Calculations on a Cl atom (in Cl3Hf; bonded to Hf; Cl-Hf 2.32 Å) of the adsorbed product of the step HfCl4 → HfCl3* + Cl* on bare bixbyite In2O3(111) (coverage 0.56 per nm²) with r2SCAN ΔSCF on r2SCAN+rVV10 geometries (remark: not checked against measurements; the product may have lower forms) yield a core-level Cl 2p3/2 binding-energy shift (relative to Cl bonded to Hf in gaseous HfCl4) of -2.45 eV, an initial-state part of the Cl 2p3/2 shift (relative to Cl bonded to Hf in gaseous HfCl4) of -1.44 eV and a final-state (screening) part of the Cl 2p3/2 shift (relative to Cl bonded to Hf in gaseous HfCl4) of -1.01 eV.

Calculations on the reaction B-N + NH3 → B-NH2 + H-N of one molecule with one B-N bond in amorphous sp² network of BN (at one 1.48 Å bond picked for a low transition state, with the attacked B bonded to 3 N, and the leaving N to 3 B at angles of 102° and 143° to the bond, with the molecule beside it, before it reacts) with r2SCAN+rVV10 (remark: the glass is a bond-switching model) yield a Bader charge of the attacked B of 2.28 e, a Bader charge of the leaving N of -2.23 e, a Bader charge of the molecule's N of -1.42 e and a Bader charge of the transferred H of 0.46 e.

With B2GP-PLYP-D3(BJ)//ωB97X-D3(BJ), we obtain for the gas-phase ion-pair formation e⁻ + AlF3(SMe2) → AlF3⁻ + Me2S⁺ + e⁻ (remark: not checked against measurements) a thermochemical threshold energy at 0 K of 8.90 eV.

With ωB97M-V//r2SCAN+rVV10, we obtain for the ligand transfer F* + BCl3 → Cl* + BFCl2, which hands Cl to a top Al atom (originally bonded to 3 O and 3 F; already with 2 Cl in place of as many F) on fluorinated α-Al2O3(0001), with 15.3 F per nm² (1.37 nm² cell) (remark: not checked against measurements; a state may be metastable) a reaction energy (from the separated reactants to the separated products, in the surface's lowest form found) of 0.72 eV.

Calculations on a C atom (in C3H7O; bonded to H, O and 2 C) of reacted iPrOH (split into C3H7O (on Si) and H (on O)) on dried amorphous SiO2 surface with strained, exposed Si and a free OH density of 1.4 nm⁻² (coverage 0.69 per nm²) with PBEsol ΔSCF on r2SCAN+rVV10 geometries (remark: not checked against measurements; one small patch, and a learned potential made the glass; the surface is metastable, as it has a lower form; other products may be lower) yield a core-level C 1s binding-energy shift (relative to C bonded to H, O and 2 C in gaseous iPrOH) of 0.25 eV.

With optB88-vdW//rev-vdW-DF2, we obtain for SiI adsorbed on Si-terminated C54-TiSi2(111) precovered with 17.6 Si per nm² (1.36 nm² cell) (remark: the same calculation in rev-vdW-DF2 missed its lab check on clean surfaces; the surface itself rearranges; the layer rearranges into a lower form than its reference; the layer has a lower arrangement that the search missed; the search may have missed a lower arrangement of the layer) a formation energy (against SiH4(g), HI(g) and H2(g)) of -2.06 eV and a change in adsorption energy from the clean surface (positive if weaker) of -1.08 eV.

With harmonic transition-state theory on RPBE//rev-vdW-DF2, we obtain for the surface step IrCl(CO)3* + AlI3* → Ir(CO)3* + AlClI3* on the Al/Ir-terminated (110) face of IrAl (remark: a bond is so stretched that an adsorbate may be little more than its pieces; the barrier may be far too high, as the path may not begin at the reactant's lowest pose; only an estimate, as no saddle converged) a log10 of the backward rate constant in s⁻¹ (300 °C, per site at unit coverages) of -2.9.

With ωB97M-V//ωB97X-D3(BJ), we obtain for the gas-phase dissociation AlH(SMe)⁻ → AlH + SMe⁻ (remark: not checked against measurements) a dissociation energy at 0 K of 2.01 eV.

Calculations on the reaction Ga-O + H2 → Ga-H + H-O of one molecule with one Ga-O bond in InGaZnO4 glass (at one 2.01 Å bond picked as typical, with the attacked Ga bonded to 5 O, and the leaving O to 2 Ga and 2 Zn at angles of 89°, 106° and 126° to the bond, in the product) with r2SCAN+rVV10 (remark: a learned potential made the glass; other bonds change too; reducing the cations instead may be far more favourable) yield a distance from the attacked Ga to the leaving O of 3.44 Å, a distance from the attacked Ga to the molecule's attacking H of 1.63 Å, a distance from the molecule's attacking H to the transferred H of 1.23 Å and a distance from the leaving O to the transferred H of 0.99 Å.

With r2SCAN+rVV10, we obtain for atomic Br adsorbed on fluorinated monoclinic HfO2(-111), with 18.3 F per nm² (coverage 0.76 per nm²) (remark: the surface is metastable, as it has a lower form; a bond of the surface opens) a deformation energy of the surface of 0.27 eV, an interaction energy of the deformed adsorbate and surface of -0.70 eV, a nonlocal dispersion term of the adsorption energy of -0.19 eV and a zero-point energy change on adsorption of 0.01 eV.

With DFT (r2SCAN), we obtain for Sc incorporated on the Zn sublattice in wurtzite zinc oxide (charge +1) (remark: such values missed their lab check) an initial-state O 1s binding-energy shift from the perfect crystal (mean over 4 atoms 2.0 Å from the defect's centre) of 0.65 eV and an initial-state O 1s binding-energy shift from the perfect crystal (one atom 3.1 Å from the defect's centre) of 0.53 eV.

Calculations on an O atom (bonded to 3 In and 1 Zn; 2.93 Å from the defect) at an O vacancy holding one H (charge +1; as H on metal; the missing O was bonded to 2 In and 2 Zn; nearest metals In at 2.1 Å, Zn at 2.2 Å, In at 2.5 Å, Zn at 2.7 Å and Zn at 2.7 Å) in non-crystalline In-Zn oxide of metal composition In:Zn = 1:3 with DFT (r2SCAN) (remark: not checked against measurements; a learned potential made the glass; without the cell's charged background, about 0.2 eV higher per unit of positive charge; with the core hole its sign may differ) yield an initial-state O 1s binding-energy shift (relative to its element's mean in the defect-free film) of -0.11 eV and an initial-state O 1s binding-energy shift (relative to the same atom without the defect) of 0.04 eV.

Calculations on an O atom (bonded to 3 Ga at 1.86 to 1.92 Å) (the 3rd highest in coupling of 3 such) in non-crystalline Ga-Zn oxide of metal composition Ga:Zn = 2:1 (defect-free, quenched sample 1) with HSE06 on r2SCAN geometries (remark: such values missed their lab check; a learned potential made the glass) yield a quadrupole coupling C_Q of ¹⁷O of 5.35 MHz.

Calculations on the 16 O atoms (those within 4 Å of the defect) at an O vacancy holding one H (charge -1; as H on metal; the missing O was bonded to 3 In and 1 Ga; nearest metals In at 1.7 Å, Ga at 2.2 Å, In at 2.2 Å, Ga at 2.5 Å and Ga at 3.5 Å) in non-crystalline In-Ga oxide of metal composition In:Ga = 2:1 with DFT (r2SCAN) (remark: not checked against measurements; a learned potential made the glass; metals trap two of the electrons, and in HSE06 such forms are almost never as stable as charge +1; without the cell's charged background, about 0.2 eV higher per unit of positive charge) yield a mean initial-state O 1s binding-energy shift (relative to the same atoms without the defect) of 0.14 eV.

Calculations on a Cl atom (bonded to Ni and 2 Al of the surface) of reacted PCl3 (split into P (on Al and Ni) and 3 × Cl (on Al and Ni)) on clean NiAl(110) (coverage 1.08 per nm²) with RPBE ΔSCF on r2SCAN+rVV10 geometries (remark: its lab check passed, but had no case like this; other products may be lower) yield a core-level Cl 2p3/2 binding energy (from the Fermi level, calibrated to one measured line) of 198.86 eV.

Calculations on the gas-phase reaction Si(CH3)3(NHSi(CH3)3) + HOSiH2OSiH2OH → Si(CH3)3(OSiH2OSiH2OH) + Si(CH3)3(NH2) (path: proton relay through the neighboring OH; second reactant: a molecular model of a pair of neighbouring silanols; surface modeled: silica) with transition-state theory with Eckart tunneling on PW6B95-D3(BJ)//ωB97X-D3(BJ) (remark: not checked against measurements; the direct proton transfer may be lower; part of the path wasn't followed, so the barrier may be higher) yield a log10 of the rate constant in cm³ molecule⁻¹ s⁻¹ (100 °C, high-pressure limit) of -26.8, a log10 of the rate constant in cm³ molecule⁻¹ s⁻¹ (200 °C, high-pressure limit) of -25.0, a log10 of the rate constant in cm³ molecule⁻¹ s⁻¹ (300 °C, high-pressure limit) of -23.8 and a log10 of the rate constant in cm³ molecule⁻¹ s⁻¹ (400 °C, high-pressure limit) of -23.0.